Computed values

## bare bixbyite In2O3(111), recoil ejection of O from the surface, outermost O atom with 3 O-In bonds to the surface, recoil along the outward surface normal, 1.78 nm² cell, 0 K
r2SCAN results
remark: not checked against measurements; not converged with the k-mesh
frozen-atom removal energy (to take neutral O far away with every atom frozen): 5.96 eV

## Cr at the coincidence-site interface joining Mo(001) to TiN(001), substituting for Mo 3.1 Å from the interface plane, one solute atom per 0.79 nm², matched at 8:9 surface cells, rotated by 45°, TiN strained by -0.7% and -0.7%
r2SCAN results
remark: not checked against measurements; an idealized interface, with no sites tried inside the TiN
segregation energy from a substitutional site in bulk Mo (negative if bound): -0.33 eV

## In-Zn-O in the amorphous phase (In:Zn at. ratio 2:1), In atom (bonded to 5 O; 3.37 Å from the defect) at an O vacancy holding one H (charge -1; as H on metal; the missing O was bonded to 3 In; nearest metals In at 1.7 Å, In at 1.9 Å, In at 2.2 Å, In at 3.3 Å and In at 3.7 Å)
r2SCAN results
remark: such values missed their lab check, which had only other elements; a learned potential made the glass; it may ionize in a larger cell; metals trap two of the electrons, and in HSE06 such forms are almost never as stable as charge +1; the sign means little, as η is near 1
quadrupole coupling C_Q of ¹¹⁵In: -214 MHz
field-gradient asymmetry η: 0.92

## the aqueous oxidation of the Si-Si bond of SiH(SiH3)2-SiH3 (a cluster model of silicon) by H2O2, 6 further explicit waters, etchant at 1 mol/L, multistep oxidation
ωB97M-V/SMD//B3LYP-D4 results
remark: this method missed its lab check
Gibbs energy barrier at 25 °C (largest rise from the reactants or any minimum reached first): 122.7 kJ/mol
log10 of the Eyring rate per bond in s⁻¹ (25 °C, 1 mol/L of etchant): -8.7
log10 of the second-order Eyring rate constant per bond in L mol⁻¹ s⁻¹ (25 °C, dilute limit): -8.7

## fcc Cu bicrystal with substitutional Ta at its Σ5 (310)[001] symmetric tilt boundary, tantalum at an areal density of one atom per 0.20 nm² of interface, tensile loading normal to the interface at 0 K, no transverse strain allowed, 40-site bicrystal with a minimum width of 3.6 Å and interfaces 12 Å apart
r2SCAN results
remark: not checked against measurements; usually a few % past an instability
ideal tensile strength (the highest normal stress): 22.3 GPa

## α-cristobalite SiO2(101) surface with 4.9 single silanol groups/nm², reaction Zn-O-H* + SiH(NMe2)3 → Zn-O-SiH(NMe2)2* + HNMe2 (next cycle's ligand exchange; following O-H* + ZnMe2 → O-ZnMe* + CH4 and then O-ZnMe* + H2O → O-Zn(OH)* + CH4; the grafted Zn is bonded to one O and one OH of the surface), 1.63 nm² supercell
HSE06-D3(BJ)//r2SCAN+rVV10 with a ωB97M-V cluster correction results
remark: not checked against measurements; the by-product is still bonded; the reference surface relaxed to a lower form
reaction energy (from the separated reactants to the adsorbed products, before desorption): -0.76 eV
desorption energy of the gaseous product: 0.05 eV

## the reaction H2* → 2 H* on Ir(111) precovered with 1.2 (Cp) per nm², 1.61 nm² cell
rev-vdW-DF2 results
remark: this method missed its lab check on clean surfaces' barriers; the saddle is mainly another motion than the bond's breaking
activation barrier from the adsorbed reactant: 0.17 eV
reverse activation barrier from the separately adsorbed products: 1.03 eV
energy of the transition state relative to the gas-phase reactant: 0.08 eV

## amorphous In-Ga-Zn oxide (In:Ga:Zn = 5:1:3), O atom (bonded to 2 In and 1 Ga; 2.54 Å from the defect) at interstitial H (charge +1; as a hydroxyl; nearest metals Ga at 2.5 Å, In at 2.6 Å, In at 2.6 Å, In at 2.9 Å and In at 3.1 Å)
LAK on r2SCAN geometries results
remark: such values missed their lab check; a learned potential made the glass
quadrupole coupling C_Q of ¹⁷O: 4.67 MHz

## Si diffusion along the Σ19 (331)[1-10] symmetric tilt grain boundary in fcc Al
PBEsol results
remark: the same calculation in r2SCAN missed its lab check
energy of the substitutional Si above the most stable state of Si there: 0.00 eV
energy of the pair of substitutional Si and a vacancy on Al sites above the most stable state of Si there: 0.42 eV
energy of the Si interstitial or interstitialcy above the most stable state of Si there: 0.10 eV

## MoCl5 adsorbed on the Si-terminated (110) face of Mo3Si after preadsorption of 3.0 N(CH3)2 species per nm², surface cell area 1.35 nm²
RPBE//rev-vdW-DF2 results
remark: the same calculation in rev-vdW-DF2 missed its lab check on clean surfaces; the layer rearranges into a higher form than its reference, and a lower one may exist; it may split as it lands
change in adsorption energy from the clean surface (positive if weaker): 1.43 eV

## amorphous phase of In-Ga-Zn-O with 2:1:2 cation stoichiometry, O atom (neighbours Ga at 1.88 Å (which has 4 O), Zn at 1.92 Å (3 O), In at 2.06 Å (4 O); 2.83 Å from the defect) at an O vacancy (charge +2; the missing O was bonded to 2 In and 1 Zn; nearest metals In at 2.2 Å, In at 2.3 Å, Zn at 2.5 Å, Zn at 2.9 Å and Ga at 3.5 Å)
LAK with a full core hole on r2SCAN geometries results
remark: such values missed their lab check; a learned potential made the glass
shift of the onset of the O K-edge absorption (relative to the same atom without the defect): 0.02 eV
shift of the centroid of the O K-edge absorption (relative to the same atom without the defect): -0.08 eV

## In-Ga-O in the amorphous phase (In:Ga at. ratio 2:1), In atom (bonded to 6 O; 3.64 Å from the defect) at an O vacancy holding two H (charge 0; as two H on metals; the missing O was bonded to 2 In and 2 Ga; nearest metals Ga at 2.0 Å, Ga at 2.0 Å, In at 2.6 Å, In at 2.6 Å and Ga at 3.5 Å)
r2SCAN results
remark: not checked against measurements; a learned potential made the glass; with the core hole its sign may differ
initial-state In 1s binding-energy shift (relative to its element's mean in the defect-free film): -0.29 eV
initial-state In 1s binding-energy shift (relative to the same atom without the defect): -0.06 eV

## the reaction SiH2F* → SiH2* + F* on Ni/Si-terminated NiSi(010) (axes b < a < c)
harmonic transition-state theory on RPBE//rev-vdW-DF2 results
remark: a bond is so stretched that an adsorbate may be little more than its pieces
log10 of the forward rate constant in s⁻¹ (200 °C): 8.4
log10 of the forward rate constant in s⁻¹ (300 °C): 9.1
log10 of the forward rate constant in s⁻¹ (400 °C): 9.7

## ZB gallium monoarsenide, nearest-neighbor Si_Ga–Vac_As pair, charge 0, Cs symmetry, local vibrational mode: the 2nd highest of 3
RPBE at r2SCAN's lattice results
harmonic wavenumber (64-site cell, one k-point): 323 cm-1

## regular Si-Si bond + F near the SiO2/Si(001) interface (model 2), 1.9 Å on the silicon side of interface no. 1
HISS results
remark: one site in one model; a metastable level in HSE06; the passivant doesn't stay bonded at the defect; the defect moves or rebonds away from this site; its rebonding leaves an atom further out short of a bond; the same calculation in HSE06 missed its lab check
transition level above valence band of Si (0/-1): 1.21 eV

## Ta(CH3O)2Br3···CH3OH precursor complex on the gas-phase protolysis pathway to Ta(CH3O)3Br2 + HBr, singlet state
r2SCAN-D4//ωB97X-D3(BJ) results
remark: not checked against measurements
enthalpy at 298 K relative to the separated reactants: -76.5 kJ/mol

## clean rhodium (111) surface, ordered monolayer of the carboxylic acid C12H22O2 (R-COOH → RCOO* + ½ H2, R = undec-10-enyl), grafting density 4.6 molecules/nm², 2 per simulation cell
optB88-vdW on rev-vdW-DF2 geometries results
remark: this kind of calculation missed its lab check; such changes were mostly too negative; noisy by about 0.05 eV
change in work function on coating: -1.27 eV

## bare rutile GeO2(110), ordered monolayer of the phosphonic acid C4H11O3P (R-PO(OH)2 → RPO3H* + H*, R = butyl, H* on a surface anion), grafting density 3.74 molecules/nm², 2 per simulation cell
rev-vdW-DF2 results
remark: this kind of calculation missed its lab check; sensitive to the slab's thickness; such changes were mostly too negative; a proton has passed between the heads, so the equation gives their average form
change in work function on coating (the step in the vacuum level, with no band bending): -2.22 eV

## sapphire (aluminum(III) oxide), nearest-neighbor Mg_Al–Y_Al pair, lowest-energy configuration for each charge state
HSE06 results
remark: not checked against measurements
lowest principal value of the elastic dipole (positive if it expands the crystal) (charge -1, Fermi level at the valence band top): 18.4 eV
middle principal value of the elastic dipole (positive if it expands the crystal) (charge -1, Fermi level at the valence band top): 33.8 eV
highest principal value of the elastic dipole (positive if it expands the crystal) (charge -1, Fermi level at the valence band top): 36.9 eV

## α-GeSe (space group Pnma), Bi on Ge's site, with the pure elements as reservoirs
HSE06 results
remark: not checked against measurements
formation energy with Fermi level in mid gap: 0.25 eV
most stable charge with Fermi level in mid gap: 1 e
formation energy with Fermi level at valence band top (charge +1): -0.43 eV
formation energy with Fermi level at valence band top (charge -1): 1.94 eV

## Ga-Zn-O in the amorphous phase (Ga:Zn at. ratio 5:1), O atom (neighbours Ga at 1.84 Å (which has 4 O), Ga at 1.85 Å (4 O), Ga at 2.02 Å (4 O)), defect-free quenched configuration #5, spectral broadening 1 eV, measured ZnO peak used as the energy calibration standard
r2SCAN with a full core hole results
remark: such values missed their lab check; a learned potential made the glass
onset of the O K-edge absorption (where the cross-section reaches 0.25 Mb): 532.66 eV
centroid of the O K-edge absorption (over 528 to 548 eV): 538.72 eV
peak energy of the O K-edge absorption (1st of 3 peaks): 534.1 eV
peak energy of the O K-edge absorption (2nd of 3 peaks): 536.9 eV
peak energy of the O K-edge absorption (3rd of 3 peaks): 545.3 eV

## isolated slab with 6 metal-atom layers built from bulk ferroelectric Pca21 ZrO2 in the (010) orientation, polar c axis, 1×2 supercell, clean surfaces
r2SCAN+rVV10 results
remark: not checked against measurements; it may have no barrier to the lower form; only metastable
surface energy (mean of both faces): 2.08 J/m2
energy relative to the bulk monoclinic (P21/c) phase: 613.6 meV per cation
energy above the lowest structure found for this film: 75 meV per cation
magnitude of the difference between its faces' vacuum levels: 0.71 eV

## ordered Mg0.25Zn0.75Se (space group P-43m), Li_Mg, chemically ordered alloy
r2SCAN results
Bader charge of the Li atom (defect charge -1): 0.87 e

## SiH2I2* → SiHI2* + H* step on Si-terminated TaSi2(10-12) at a N(CH3)2 precoverage of 3.9 nm⁻², surface cell area 1.53 nm²
harmonic transition-state theory on r2SCAN+rVV10//rev-vdW-DF2 results
remark: the same calculation in rev-vdW-DF2 missed its lab check on clean surfaces' barriers; the surface itself rearranges; the layer rearranges into a higher form than its reference, and a lower one may exist; the barrier may be far too high, as the top wasn't joined to the reactant; no saddle, as the path falls straight to the products
log10 of the backward rate constant in s⁻¹ (300 °C, per site at unit coverages): 7.4